We ran HSE06 hybrid DFT on dolomite-type barium titanium borate and found that its theoretical minimum direct band gap is 4.23 eV.
We ran r2SCAN meta-GGA on LaMgPbSb (P4/nmm) and found that its net magnetic moment μ is 0.00 Bohr magnetons per atom.
When TiN(001) surface structure no. 599807 (atoms added: 1 Cl and 2 H, atoms removed: 1 N) is calculated with r2SCAN meta-GGA, the relative energy (starting structure = 0) is -0.75 eV.
When the (001) surface plane of KNi2As2 (C2/m) (non-spin-polarized) is calculated with r2SCAN meta-GGA, the vacuum work function is 0.99 eV.
We ran our DFT code (PBEsol) on Cu: the Cu(100) surface with 1 Cu and 2 Si added, structure 38836c and found that its relative energy (starting structure = 0) is -1.09 eV.
When gallium arsenide is calculated with r2SCAN+rVV10, the ΔEf is -0.44 eV per atom. Measurements on GaAs (F-43m) find a formation enthalpy of -17.7 kcal/mol (298 K).
When 4H-SiC with aluminum doping of 10^20.2 cm⁻³ for a growth temperature of 2200 °C and an anion share of 1 is calculated with HSE06 defect energies in mass action, the log10 of the hole concentration in cm⁻³ is 19.21, the log₁₀ of the solubility C_sol in cm⁻³ is 20.30 and the chemical-potential supersaturation is -0.0959 eV.
When ATS-type AlPO4 at 310 K and 0.7 bar (20% Xe in Kr, emptied to 0.02 bar) is calculated with VASP (rev-vdW-DF2), the delta loading is 0.405 mmol/g and the desorption percentage is 82.8 %.
We ran r2SCAN meta-GGA on 2H-copper indium oxide (P63/mmc) and found that its theoretical density is 6.39 g/cc, its decomposition energy ΔEd (compound minus competing phases) is 21 meV/atom and its cohesive energy (E_coh) is 4.32 eV per atom.
When HfN on nitride planes Al·Al·Ga·Al·Ga·Al·Ga on GaN at −2% strain, In in channel plane 4 is calculated with our DFT code (PBE) (remark: planes in order from the GaN), the two-dimensional carrier density n2D is 16.3 10¹²/cm², the barrier height (mean) is 1.13 eV, the minimum nitride-plane buckling Δz_min is 0.61 Å, the depth of the 2DEG is 8.15 Å and the intersubband energy separation ΔE is 1.14 eV.
We ran DFT (PBE) on the (311) surface of YRh2 (Fd-3m) and found that its specific surface energy is 1.76 J m⁻².
We ran r2SCAN meta-GGA on Os4B5 (P63/mmc) and found that its ΔEf is -0.28 eV per atom.
We ran r2SCAN meta-GGA on CaAl12Si4O27 (P-3) and found that its ΔEf is -3.23 eV per atom.
We ran r2SCAN meta-GGA on Ag2Si2O5 (Ccc2) and found that its theoretical electronic band gap is 1.55 eV.
When GaSe with 30% InSe, doped with 10^16.25 cm⁻³ Cd, grown at 460 °C with anion share 1 is calculated with HSE06 defect energies in mass action, the log10 of the hole concentration in cm⁻³ is 15.61, the log₁₀(compensating charge density/cm⁻³) is 12.64 and the chemical-potential supersaturation is 0.326 eV.
When NiIn2 (I4/mmm) is calculated with r2SCAN meta-GGA, the net magnetic moment μ is 0.00 Bohr magnetons per atom.
We ran HSE06 hybrid DFT on Cs2NaRhI6 (Fm-3m) and found that its theoretical electronic band gap is 1.42 eV.
When AuPbSn (P63mc) is calculated with r2SCAN+rVV10, the net magnetic moment μ is 0.00 Bohr magnetons per atom.
When sodium orthovanadate (P-421c) is calculated with r2SCAN meta-GGA, the theoretical minimum direct band gap is 3.99 eV.
We ran r2SCAN+rVV10 on CaBiO2Cl (Cmcm) and found that its mean atomic volume is 18.2 Å3/atom.
When LiRuGe (R-3m) is calculated with r2SCAN meta-GGA (remark: the magnetic order is undecided), the net magnetic moment μ is 0.00 Bohr magnetons per atom.
We ran the study of a defect (r2SCAN, against HSE06's band edges) on the H interstitial in NaIrSe2 (R-3m) and found that its defect formation energy for a midgap Fermi level, minimized over the allowed atomic chemical potentials is 1.94 eV and its formation energy of H_i⁺ at the VBM is 1.07 eV.
We ran an optimally tuned hybrid (PBE-based, with a spin-orbit correction) on YBi(PO4)2 (I-4m2) and found that its theoretical direct–fundamental bandgap difference (optimally tuned hybrid functional) is 0.08 eV.
When rutile VO2 (P42/mnm) is calculated with r2SCAN meta-GGA, the ΔEf is -2.62 eV per atom. As measured, it has a formation enthalpy of -713 kJ/mol (tetragonal).